DFT results

Compound & Symmetry & Case & Functional & Remark & Result \\
\hline
non-crystalline Ga$_{2}$O$_{3}$ & - & Ga atom (bonded to 4 O and 1 H; to 5 O without the defect; 2.02 Å from the defect) at an O vacancy holding one H (charge +1; as H on metal; the missing O was bonded to 3 Ga; nearest metals Ga at 2.0 Å, Ga at 2.0 Å, Ga at 2.2 Å, Ga at 3.1 Å and Ga at 3.3 Å) & LAK on r2SCAN geometries & such values missed their lab check; a learned potential made the glass & ⁷¹Ga quadrupole coupling constant (C_Q) 13.9 MHz \\
unpassivated CoO(100) surface & - & reaction Co* + 2 HCl(g) + 2 pyridine(g) → Co vacancy holding 2 H + CoCl2(py)2(g) (py = pyridine) at a top Co atom (originally bonded to 5 O), 1.42 nm² cell & r2SCAN+rVV10 & not checked against measurements; a structure isn't fully relaxed & energy of the overall reaction per atom removed -2.64 eV \\
diamond (C) & - & Mg substitutional neighboring a Sn substitutional, charge -1, spin 1/2, about C1 symmetry, nucleus: C with 4 C at 1.45 to 1.65 Å and 1 Mg at 1.84 Å, 3.07 Å from the atom with the most spin & PBEsol on HSE06 geometries & - & A$_{iso}$(¹³C) -9.69 MHz; b(¹³C) (where A∥ = a + 2b) 1.67 MHz; net spin within the atom's Voronoi cell 0.015 electrons \\
C on Si's site with added H near the interface of pseudomorphic Si0.75Ge0.25 on Si(001) & - & 3.4 Å into the Si0.75Ge0.25 from interface 1 & HISS & one site in one model; not checked against measurements & detachment energy of hydrogen as a free atom, with the charge state staying at 0 1.81 eV; energy cost of removing the bound H as a free atom with the Fermi energy at the valence band edge E$_{v}$ of Si$_{0.75}$Ge$_{0.25}$ 1.85 eV; E$_{bind}$(H) (isolated-atom reference, exothermic positive, E$_{F}$ at midgap of Si$_{0.75}$Ge$_{0.25}$) 1.81 eV; BE w.r.t. free H atom (positive = bound, E$_{F}$ at Si$_{0.75}$Ge$_{0.25}$ CB edge) 1.92 eV \\
a-In–Ga–Zn–O with cation ratio In:Ga:Zn = 3:2:1 & - & O atom (neighbours In at 2.11 Å (which has 6 O), In at 2.16 Å (6 O), Zn at 2.27 Å (5 O), In at 2.32 Å (6 O)), defect-free, quenched sample 3, 1 eV broadening, energy scale calibrated to ZnO's measured peak & LAK with a full core hole on r2SCAN geometries & not checked against measurements; a learned potential made the glass & O K-edge absorption cross section at the 1st of 2 peaks 1.08 Mb; σ$_{abs}$ at O K-edge peak 2 of 2 0.76 Mb \\
a-In–Ga–Zn–O with cation ratio In:Ga:Zn = 5:1:3 & - & O atom (of those within 4 Å) whose 1s level changes most at an O vacancy (charge 0) & r2SCAN with a full core hole & such values missed their lab check; a learned potential made the glass; some sites may ionize in a larger cell; some sites aren't minima in HSE06 & spectral center of mass of the oxygen K-edge XAS within 528–548 eV, after 1 eV broadening and alignment to the measured ZnO peak, mean over 21 sites 538.38 eV; O K-edge XANES centroid energy (min. of 21 sites, range 528–548 eV, broadening 1 eV, calibrated to the expt. ZnO peak) 537.97 eV; highest O K-edge XAS centroid among 21 sites (528–548 eV window, 1 eV broadening, aligned to the experimental peak of ZnO) 538.86 eV; 1σ of the O K-edge XANES centroid (N = 21 sites) 0.26 eV; centre of gravity of the oxygen K-edge absorption spectrum in the range 528–548 eV (broadened by 1 eV, calibrated to the experimental ZnO peak), mean for the 6 sites with 2 In and 1 Ga nearest neighbours 538.35 eV; centre of gravity of the oxygen K-edge absorption spectrum in the range 528–548 eV (broadened by 1 eV, calibrated to the experimental ZnO peak), mean for the 5 sites with 3 In and 1 Zn nearest neighbours 538.17 eV \\
monoclinic HfO2 & P21/c & Pd on Hf's site, charge -1, spin 1/2, about C1 symmetry, nucleus: O with 2 Hf at 1.99 to 2.06 Å and 1 Pd at 2.22 Å, 2.22 Å from the atom with the most spin & r2SCAN on HSE06 geometries & in a test radical the isotropic part was over 25% off the all-electron value & Fermi contact hyperfine coupling a$_{iso}$ of ¹⁷O -97.3 MHz; anisotropic ¹⁷O hyperfine coupling constant b (A∥ = a + 2b) -21.3 MHz \\
bare GaN(10-10) & - & reaction NH3 → NH2* + H* (dissociative adsorption), 0.99 nm² cell & r2SCAN+rVV10 & - & difference in zero-point energy between the transition state and the adsorbed state -0.14 eV; ΔZPE of the transition state relative to the separated reactants -0.02 eV; ZPE shift of the initial-state adsorption energy (before reaction) 0.12 eV; zero-point vibrational contribution to the energy of reaction, with the separated reactants as the zero of energy and the product as the final state 0.06 eV \\
Sb adatom on Mg(0001) & - & - & transition-state theory on PBEsol with r2SCAN+rVV10's prefactor & the same calculation in r2SCAN+rVV10 missed its lab check on barriers; only a scale, as the barrier is under 3 kT & site-to-site jump frequency per path along the easiest direction at 250 °C 1.4e+11 s⁻¹; site-to-site jump frequency per path along the easiest direction at 400 °C 2.5e+11 s⁻¹ \\
glassy HfAl$_{2}$O$_{5}$ & - & reaction Al-O + H2 → Al-H + H-O of one molecule with one Al-O bond, at one 1.82 Å bond picked as typical, with the attacked Al bonded to 5 O, and the leaving O to 3 Al at angles of 98° and 132° to the bond & r2SCAN+rVV10 & not checked against measurements; a learned potential made the glass; other bonds change too; the search is unsure in glasses with a metal & pre-reactive complex energy relative to the separated reactants (free molecule and empty glass) 1.14 eV \\
a-In–Ga–Zn–O with cation ratio In:Ga:Zn = 1:1:2 & - & O atom (neighbours Ga at 1.87 Å (which has 4 O), Zn at 1.98 Å (4 O), In at 2.12 Å (4 O), Zn at 2.20 Å (5 O); 3.85 Å from the defect) at an O vacancy holding one H (charge 0; as H on metal; the missing O was bonded to 2 In and 2 Zn; nearest metals In at 2.0 Å, Zn at 2.1 Å, In at 2.2 Å, Zn at 2.2 Å and Zn at 3.5 Å) & r2SCAN & not checked against measurements; a learned potential made the glass; this form is never the stable one in HSE06 & ¹⁷O a$_{iso}$ -58.5 MHz; ¹⁷O hyperfine principal value (smallest in magnitude) -48.2 MHz; intermediate-magnitude ¹⁷O A-tensor principal component -48.5 MHz; oxygen-17 principal hyperfine parameter A of largest magnitude -79.0 MHz \\
second transition state in the aqueous cleavage of the Ge-O bond of Ge(GeH3)(OH)2-OGeH3 (a cluster model of germanium's native oxide) by HF2⁻ & - & 3 further explicit waters, etchant at 1 mol/L, associative path; at this point: Ge-O breaks and H transfer & ωB97M-V/SMD//B3LYP-D4 & - & Ge-O Wiberg bond order (bond to the leaving group) 0.40; central Ge atomic charge (IAO) 1.35 e; IAO charge q(O) of the leaving atom -0.87 e \\
Sn atom dissolved interstitially in amorphous Ta$_{40}$W$_{35}$Si$_{25}$ & - & relaxed from the largest voids, mean over sites & r2SCAN & not checked against measurements; a learned potential made the glass; an estimate, as the glass settled further at some sites & solution energy relative to bulk Sn 1.86 eV \\
bare (111)-oriented platinum surface & - & ordered monolayer of the thiol C11H25NS (R-SH → RS* + ½ H2, R = 11-aminoundecyl), 4.28 molecules per nm², 2 per cell & optB88-vdW on rev-vdW-DF2 geometries & this kind of calculation missed its lab check; such changes were mostly too negative; noisy by about 0.05 eV & work-function modification Δϕ due to the coating -2.46 eV \\
Pd$_{2}$In & Pnma & - & r2SCAN + spin-orbit coupling + Boltzmann transport & the same calculation in r2SCAN missed its lab check & phonon-limited electrical resistivity along a at 295 K 24.7 uOhm cm; phonon-limited electrical resistivity along b at 295 K 10.4 uOhm cm; phonon-limited electrical resistivity along c at 295 K 7.52 uOhm cm; average electrical resistivity over crystal directions at 295 K, phonon scattering only 11.1 uOhm cm \\
capacitor at V = 0 (film: wurtzite AlN (0001), both electrodes: TiN (111) with Ti termination) & - & 8 cation planes thick, rock-salt TiN strained to fit the film, abrupt single-domain model, with 2/3 N added for each outermost cation at its top interface, polarized away from the top interface & PBEsol on r2SCAN+rVV10 geometries & the same calculation in HSE06 missed its lab check; an electrode reconstructed & n-type Schottky barrier with polarisation pointing away from the interface 2.68 eV; electron barrier height for polarization directed toward the interface 2.11 eV; hole Schottky barrier height with polarization pointing away from the interface 1.52 eV; hole Schottky barrier height with polarization pointing toward the interface 2.09 eV \\
antipolar ZrO$_{2}$ (orthorhombic, Pbca, No. 61) with site occupancies of 6.25% La (cation) and 3.12% F (anion) & - & stress-free, one quasi-random Zr30La2O62F2 cell & r2SCAN+rVV10 & - & ECN of F 2.7; d$_{mean}$(F), bond length 2.235 angstrom \\
amorphous In-Ga-Zn oxide (In:Ga:Zn = 2:1:3) & - & Ga atom (bonded to 4 O; 2.53 Å from the defect) at an O vacancy holding two H (charge 0; as two H on metals; the missing O was bonded to 1 Ga and 3 Zn; nearest metals Zn at 1.9 Å, Zn at 2.0 Å, Zn at 2.5 Å, Ga at 3.2 Å and Zn at 3.3 Å) & r2SCAN & not checked against measurements; a learned potential made the glass; with the core hole its sign may differ & ΔE$_{B}$(Ga 1s, initial state) with respect to the pristine-film Ga average -0.20 eV; Ga 1s binding energy shift in the initial-state approximation, relative to the same atom without the defect 0.00 eV \\
reconstructed clean β-Si$_{3}$N$_{4}$(0001) surface after adsorption of 2.7 H/nm² & - & 1.50 nm² cell & r2SCAN+rVV10 & - & ΔE$_{vac}$ vs. the unmodified surface (referenced to the potential deep in the slab) -0.66 eV \\
GaSb(110) (clean surface) & - & etch step *Ga + *SbH2 + HBr(g) → *Ga-Br + SbH3(g) (HBr turning SbH2 into SbH3; once the site has reacted with 2 HBr), 1.58 nm² cell & r2SCAN+rVV10 & not checked against measurements; a better way to the gas may need less; a higher saddle may lie on the way; the barrier may be largely the molecule's release from another site; the saddle covers only a later part of the step & overall activation barrier including desorption (largest uphill energy difference from any state to a later one) 1.10 eV \\
reaction Ru(acac)2(CO)2* → Ru(acac)(CO)2* + acac* on Al-terminated RuAl(100) & - & acac: acetylacetonate & r2SCAN+rVV10//rev-vdW-DF2 & this method puts whole depositions too far uphill & energy change of the surface reaction, each species adsorbed on its own -1.42 eV \\
shorted capacitor of polar (Pca21) Hf0.5Zr0.5O2 (001) on Ti-ended TiN(111) and under RuAl(110) & - & 8 cation planes thick, ordered alloy, rock-salt TiN and CsCl-type RuAl strained to fit the film, abrupt single-domain model, polarization counted from cubic fluorite, polarized away from the top interface & PBEsol on r2SCAN+rVV10 geometries & the same calculation in HSE06 missed its lab check; the film became distorted at an interface & n-type Schottky barrier with polarisation pointing away from the interface 1.30 eV; electron barrier height for polarization directed toward the interface 0.28 eV; hole Schottky barrier height with polarization pointing away from the interface 2.70 eV; hole Schottky barrier height with polarization pointing toward the interface 3.71 eV \\
V_O complex with 2 N replacing 2 neighboring O, near the a-Al$_{2}$O$_{3}$/a-In$_{3}$GaZn$_{2}$O$_{8}$ interface & - & 0.4 Å into the amorphous In3GaZn2O8 from interface 1 & HSE06 & one site in one model; involves a charge at which two N have bonded as N2 or its anion; includes a wider rearrangement of the stack; an unsure charge correction; this method missed its lab check & (+6/+5) charge transition level above the VBM of amorphous In$_{3}$GaZn$_{2}$O$_{8}$ 1.24 eV \\
4H-SiC & P63mc & S on C's site, 4H polytype, charge +1, spin 1/2, on the hexagonal site of C, about Cs symmetry, nucleus: Si with 4 C at 1.87 to 1.89 Å, 3.12 Å from the atom with the most spin, mean of 2 alike & PBEsol on HSE06 geometries & - & net spin within the atom's Voronoi cell 0.016 electrons \\
SnS-type SnSiSSe monolayer in which Si and Se sit on the upper side and Sn and S on the lower side & - & in a form with the cell's two metals shifted opposite ways, on the polar form's lattice & r2SCAN & not checked against measurements; the gap closes away from the polar form, so it's sensitive to the k-mesh & energy relative to the polar phase 245.15 meV per 4-atom cell \\
HfZrO$_{4}$ & Pc & substitutional Ga on the Hf site neighboring substitutional N on the O site, polar orthorhombic phase, Hf and Zr in alternate (001) planes, charge -1, spin 1/2, on the O site with 2 Hf and 1 Zr at a mean 2.11 Å, about C1 symmetry, nucleus: O with 1 Hf at 2.03 Å and 2 Zr at 2.03 to 2.13 Å, 2.91 Å from the atom with the most spin & r2SCAN on HSE06 geometries & this charge is never the stable one; in a test radical the isotropic part was over 25% off the all-electron value & Fermi contact hyperfine coupling a$_{iso}$ of ¹⁷O -7.63 MHz; anisotropic ¹⁷O hyperfine coupling constant b (A∥ = a + 2b) -3.04 MHz \\
amorphous gallium zinc oxide with an atomic Ga:Zn ratio of 1:1 & - & O atom (of a hydroxyl; neighbours Ga at 1.83 Å (which has 4 O), Zn at 1.95 Å (4 O); H at 0.996 Å; 1.0 Å from the defect) at interstitial H (charge -1; as a hydroxyl; nearest metals Ga at 2.4 Å, Zn at 2.5 Å, Zn at 2.5 Å, Ga at 2.8 Å and Ga at 3.0 Å) & r2SCAN ΔSCF & a learned potential made the glass; metals trap two of the electrons; without the cell's charged background, about 0.2 eV higher per unit of positive charge & O 1s core-level shift (CLS) from the mean O binding energy in the pristine film 0.95 eV \\
ZrN & Fm-3m & under a constant hydrostatic pressure of 8 GPa, in tension along [100], other stresses relaxed, stress and strain counted from the hydrostatic state & r2SCAN & past the first instability in r2SCAN & strain enthalpy at 10% tensile strain 146.8 meV atom⁻¹; strain enthalpy at 12.5% tensile strain 209.6 meV atom⁻¹; strain enthalpy at 13.4% tensile strain 233.9 meV atom⁻¹; strain enthalpy at 15% tensile strain 273.1 meV atom⁻¹; strain enthalpy at 17.5% tensile strain 335.4 meV atom⁻¹ \\
H at the Σ11 (332)[1-10] symmetric tilt grain boundary in fcc Cu & - & one solute atom per 1.20 nm² & r2SCAN & not checked against measurements & E$_{seg}$^FS (interstitial site in bulk Cu → most stable site on either fracture surface, negative = bound) -0.82 eV \\
*MoO$_{2}$F$_{2}$ → *MoO$_{2}$F + *F on Mo(110) predosed with aluminum to 14.3 atoms nm⁻² & - & 1.12 nm² cell & harmonic transition-state theory on r2SCAN+rVV10//rev-vdW-DF2 & the same calculation in rev-vdW-DF2 missed its lab check on clean surfaces' barriers; may be too fast, as any rise to the separated fragments isn't counted & common logarithm of the reaction probability per molecule striking the surface from the gas at 300 °C 0.0 \\
amorphous gallium zinc oxide with an atomic Ga:Zn ratio of 2:1 & - & Zn atom (bonded to 4 O; to 5 O without the defect; 2.11 Å from the defect) at an O vacancy (charge +2; the missing O was bonded to 2 Ga and 1 Zn; nearest metals Ga at 2.1 Å, Zn at 2.1 Å, Ga at 2.5 Å, Zn at 2.8 Å and Ga at 3.1 Å) & r2SCAN & such values missed their lab check; a learned potential made the glass; includes a lasting rearrangement of the glass; the sign means little, as η is near 1 & nuclear quadrupole coupling constant C_Q of ⁶⁷Zn 19.5 MHz; EFG asymmetry parameter η 0.96 \\
non-crystalline In$_{2}$O$_{3}$ & - & O atom (bonded to 4 In; 3.54 Å from the defect) at an O vacancy (charge 0; the missing O was bonded to 3 In; nearest metals In at 1.8 Å, In at 2.0 Å, In at 2.6 Å, In at 3.5 Å and In at 3.8 Å) & r2SCAN & not checked against measurements; a learned potential made the glass; the structure isn't a minimum in HSE06; with the core hole its sign may differ & ΔE$_{B}$(O 1s, initial state) with respect to the pristine-film O average 0.11 eV; O 1s binding energy shift in the initial-state approximation, relative to the same atom without the defect 0.14 eV \\